Calculated properties

1. Ag6ZnAl (space group P4/mmm, No. 123): r2SCAN meta-GGA Im ε_inter at ħω = 3 eV 5.0, Im ε_inter at ħω = 5 eV 3.7
2. La2Pd4CuSb3 (space group P-4m2, No. 115): r2SCAN meta-GGA Im ε_inter at ħω = 0.5 eV 61, Im ε_inter at ħω = 0.75 eV 40, Im ε_inter at ħω = 1 eV 20, Im ε_inter at ħω = 1.25 eV 19, Im ε_inter at ħω = 1.5 eV 16, Im ε_inter at ħω = 2 eV 13
3. Sc4PdPt2Au (space group R-3m, No. 166): r2SCAN meta-GGA Im ε_inter at ħω = 3 eV 3.8, Im ε_inter at ħω = 5 eV 15
4. Ba2Ir2Al3 (space group C2/m): r2SCAN meta-GGA Im ε_inter at ħω = 0.5 eV 55, Im ε_inter at ħω = 0.75 eV 50, Im ε_inter at ħω = 1 eV 31, Im ε_inter at ħω = 1.25 eV 27, Im ε_inter at ħω = 1.5 eV 19, Im ε_inter at ħω = 2 eV 12